Simulation summary

Task: estimate the TASK result for O-vacancy defect near the interface of an amorphous Al2O3 film on amorphous InGaZn4O7 (distance to interface 1 = 0.7 Å, in a-Al2O3, nearest neighbors 2 × Al, 1 × Zn) (remark: one site in one model; a metastable level in HSE06; includes a wider rearrangement of the stack; the same calculation in HSE06 missed its lab check).
Answer: +1/0 trap level above the valence band edge of amorphous InGaZn4O7 1.77 eV

Q: What does r2SCAN meta-GGA give for oxygen vacancy with incorporated nitrogen near the interface between amorphous HfO2 and the amorphous InGaZn4O7 beneath it (0.2 Å into the a-HfO2 from interface 1) (remark: one site in one model; a metastable level in HSE06; the glass itself may hold the carrier; includes a wider rearrangement of the stack; the same calculation in HSE06 missed its lab check)?
A: The +2/+1 trap level above the valence band edge of amorphous InGaZn4O7 is 0.94 eV and the +1/0 trap level above the valence band edge of amorphous InGaZn4O7 is 1.06 eV.